* amorphous SiO$_2$ with a surface OH density of 4.1 nm⁻², band of the Mo-Cl stretch of Cl bonded to Mo (one mode per cell) at the reacting site after the step O-H* + (O)2MoCl3* → (O)3MoCl2* + HCl (earlier: MoCl5 binds at O-H and loses Cl as HCl, then the grafted group loses Cl as HCl to another O-H), 1.5 nm² surface cell: DFT-PBEsol (remark: one small patch, and a learned potential made the glass; the product may have lower forms) average length of the stretching bonds 2.233 Å
* NH$_2$/NH-terminated amorphous Si$_3$N$_4$ (4.3 NH$_2$/nm², 4.3 NH/nm²), band of the Si-N stretch of NH2 bonded to Si (the lower in wavenumber of 2 such; 2 modes per cell) at the reacting site after the step N-H* + SiMe3(NMe2) → N-SiMe3* + HNMe2, 1.2 nm² surface cell: r2SCAN+rVV10 (remark: one small patch, and a learned potential made the glass; the product may have lower forms) average length of the stretching bonds 1.738 Å, Cartesian interatomic force constant along the bond 18.9 eV/Å²
* clean monoclinic HfO$_2$(-111) surface, band of the antisymmetric Hf-O stretch of O bonded to three Hf (mixed with the antisymmetric Hf-O stretch of O bonded to two Hf; skeletal bend at Hf bonded to seven O; one mode per cell) at the reacting site after the step HfCl3* → HfCl2* + Cl* (earlier: HfCl4 dissociates at its bond to Cl), 1.3 nm² surface cell: DFT-PBEsol (remark: the product may have lower forms) average length of the stretching bonds 2.048 Å